r2SCAN+rVV10 predicts that Pd2ZrSe3 in P21/m has a colour parameter L* of 62, a CIELAB a* of -2, a b* of -8 and a CIELAB chroma of 8.

r2SCAN meta-GGA predicts that HfPd5In2 in I4/mmm has a colour parameter L* of 79, a CIELAB a* of -1, a b* of -5 and a CIELAB chroma of 6.

r2SCAN meta-GGA predicts that Zn5Au7Ca in #44 has a colour parameter L* of 90, a CIELAB a* of 0.00, a b* of 3 and a CIELAB chroma of 3.

r2SCAN meta-GGA gives AlPdTi4 in #123 a colour parameter L* of 82, a CIELAB a* of -2, a b* of 7 and a CIELAB chroma of 8.

r2SCAN meta-GGA gives GaZn5Rh6 in #65 a colour parameter L* of 75, a CIELAB a* of -2, a b* of -3 and a CIELAB chroma of 3.

r2SCAN meta-GGA gives Ni2In-type ytterbium dihydride a colour parameter L* of 66, a CIELAB a* of -5, a b* of 15 and a CIELAB chroma of 16.

r2SCAN+rVV10 gives PaOBrCl in #160 a colour parameter L* of 40, a CIELAB a* of -2, a b* of -9 and a CIELAB chroma of 9.

r2SCAN meta-GGA predicts that Al2ZnZr in #123 has a colour parameter L* of 76, a CIELAB a* of -3, a b* of -2 and a CIELAB chroma of 3.